First-principles data

Q: What does r²SCAN+rVV10 give for cobalt thiogallate (CoGa2S4) (#164)?
A: The volume is 19.7 Å³/atom.

Q: What does r2SCAN give for SnBa2GeO6 (#166)?
A: The volume is 13.9 Å³/atom.

Task: estimate the HSE06 result for Al4GeO8 (#35).
Answer: calculated minimum direct band gap 6.04 eV, density 4.30 g cm⁻³ and E_hull (compound itself excluded from the hull) 68 meV per atom
Experimentally, Al4GeO8 (phase not stated) has a density of 3.63 g/cm³.

Q: What does r2SCAN give for Rh3Fe2Si (#12)?
A: The ΔEf is -0.46 eV per atom.